tetragonal Ag2KS4Sb (I-42m), v_Sb^{0}, Sb-rich by r2SCAN+rVV10 (remark: ends as S on Sb's site beside a vacancy of S) => E_form 2.64 eV
tetragonal CaFeMnP2 (I-4m2), (101) facet, top layer P, then Mn by r²SCAN => electron work function 4.05 eV
SrPTe3 (P21/c), N on P's site, in the growth that favours it most by r2SCAN+rVV10 with HSE06 band edges => formation energy at the VBM for charge state +2 2.29 eV, formation energy at the VBM for charge state +1 2.46 eV, formation energy at the VBM for charge state 0 2.84 eV, formation energy at the VBM for charge state -1 4.16 eV, formation energy at the VBM for charge state -2 5.59 eV
hexagonal Ru7Ta (P-6m2), v_Ru^{0}, under Ru-rich conditions, 3j site with fractional coordinates 0.5, 0.5, 0 by r²SCAN => unrelaxed E_form 2.58 eV, variation of the total magnetic moment 0.0 Bohr magnetons
triclinic Br3RbTi (P-1), (001) facet, top layer RbBr, then 2 Br by r2SCAN+U+rVV10 => azimuthally averaged tensile surface stress 0.0 N/m
orthorhombic AgGaSSe (I2_12_12_1), (011) facet, top layer Ag, then Se and, on the other side, top layer S, then Ga by r²SCAN => mean surface energy γ 0.39 J/m^2, azimuthally averaged mean surface stress (tensile > 0) 0.0 N/m
monoclinic ScSe3Y (C2/m), v_Sc, Wyckoff 2d, x = 0, y = 0.5, z = 0.5 by r2SCAN+rVV10 with HSE06 band edges (remark: further charges may be stable) => (2−/+) defect level above the top of the valence band 0.20 eV, (2−/+) defect level below the bottom of the conduction band 1.24 eV, (3−/2−) defect level above the top of the valence band 0.30 eV, (3−/2−) defect level below the bottom of the conduction band 1.14 eV
trigonal AgAs2LaZn (P3m1), (10-12) facet, top layer As, then Ag, from the bulk band edges by HSE => valence band maximum below the vacuum level 4.07 eV